{"formula": "SiO2(101) (α-cristobalite, 4.9 single silanols/nm²)", "case": "band of the O-H stretch of OH bonded to Hf (the highest in wavenumber of 3 such; one mode per cell) at the reacting site after the step O-Hf(NEtMe)(OH)2* + H2O → O-Hf(OH)3* + HNEtMe (earlier: Hf(NEtMe)4 binds at O-H and loses NEtMe as HNEtMe, then H2O replaces the grafted group's NEtMe with OH, releasing HNEtMe (twice)), 1.6 nm² cell", "xc": "r2SCAN+rVV10", "remark": "the product may have lower forms", "average length of the bonds undergoing the stretching vibration [Å]": 0.954, "Cartesian interatomic force constant along the bond [eV/Å²]": 53.3}